TiHfN [Cmmm] | the Boltzmann equation for a metal (r2SCAN, scaled by Ziman's formula, with PBEsol's spin-orbit correction) | Ziman resistivity ρe-ph at T = 77 K (r²SCAN plus SOC correction, if any): 3.22 μΩ cm
AlMoB4 [P6/mmm] | r2SCAN meta-GGA | magnetic moment: 0.00 μB/atom
Ba3Nb2O7 [I4/mmm], (001) surface | r2SCAN meta-GGA | work function: 1.96 eV
Al2Te3 [Cmc2_1] | r2SCAN meta-GGA | magnetic moment: 0.00 μB/atom
Mg36Bi12N11 [P4/mmm] | r2SCAN meta-GGA | ρ_calc: 5.69 g/cm^3 | energy relative to the most stable decomposition products: 16 meV/atom | cohesive energy: 2.99 eV atom⁻¹ | N(EF): 0.11 per eV per atom
SnCdBaP2 [R-3m] | r2SCANh | calculated Eg: 0.61 eV
Ga4Ge3O12 [C2/m] | HSE06 hybrid DFT | mean atomic volume: 10.2 A^3/atom
ScSbS3 [Pnma] | HSE06 hybrid DFT | calculated Eg: 2.06 eV
MgSiN2 [Pmc2_1], (010)-oriented surface | r2SCAN meta-GGA | VBM depth below vacuum: 4.46 eV
Al6SrBa2Si2O16 [C2] | HSE06 hybrid DFT | calculated Eg^dir: 6.04 eV | calculated band gap with SOC: 5.92 eV
Ta3AcLa2O12 [Cmc2_1] | r2SCAN meta-GGA | mean atomic volume: 13.9 A^3/atom
CuKO2 [P4/mbm] | r2SCAN+U | B0: 59 GPa